According to PET-OMat-S (machine-learned potential), Pd5 Sn1 [C2/m, no. 12] has an average volume per atom of 16.0 Å³/atom.

At the DFT (PBEsol) level, Y2IrSi [Amm2] (-2% uniaxial strain along [001]) shows an average volume per atom of 21.2 Å³/atom.

According to r²SCAN+D3(BJ), TiAs2S6 [R3] (-0.75% biaxial strain in the (0001) plane) has an energy difference ΔE with respect to the unstrained lattice of 0.692 meV per atom and a ⟨σ∥⟩ (tension positive) of -0.641 GPa.

At the HSE03 level, In1 Zr3 [P6_3/mmc, no. 194] shows a N(E) within ~0.2 eV of EF of 0.729 states/eV per atom, a modulus of rigidity (Hill average) of 47.88 GPa, a Hill Young's modulus EH of 124.0 GPa, a C11 of 159.9 GPa, a C12 of 78.94 GPa and a C13 of 57.60 GPa.

According to DFT (PBEsol), Pt2 Ru1 V1 [P4/mmm, no. 123] (constrained to the VFePt2 lattice) (remark: without LO-TO splitting) has an ω_max(Γ) of 250 1/cm.

At the hybrid DFT (HSE06) level, Bi2 O4 Sr1 [C2/m, no. 12] shows a calculated band gap of 2.73 eV.

According to DFT (r2SCAN), Cd1 S2 Se2 Zn3 [R3m, no. 160] has a ρ of 4.897 g/cm³, an average nearest-neighbour interatomic distance of 2.413 Å, a length of lattice vector a of 3.967 Å, a cell parameter along the c axis of 39.60 Å and a mean bond length between the Cd site and its 4 nearest neighbours of 2.567 Å.

According to DFT (PBEsol), La2 Pt1 S1 [R-3m, no. 166] has an average volume per atom of 26.0 Å³/atom.

According to hybrid DFT (HSE06), In3 Ru1 [P4_2/mnm, no. 136] ((110) biaxial strain, ε = -2.4%) has a calculated minimum direct band gap of 0.866 eV.

According to SCAN0, O6 Pb1 Se1 Sr1 [P312, no. 149] (constrained to the SrPbTeO6 lattice) has a calculated band gap of 3.40 eV.

At the DFT (r2SCAN) level, Li1 Zn9 [P4/mmm, no. 123] shows a ρ of 6.872 g/cm³, an average nearest-neighbour interatomic distance of 2.712 Å, a length of lattice vector a of 2.738 Å, a cell parameter along the c axis of 19.18 Å and a mean bond length between the Zn site and its 12 nearest neighbours of 2.726 Å.

According to hybrid DFT (HSE06), In2 N4 Sn1 Zn1 [I-4, no. 82] has a calculated band gap of 0.80 eV.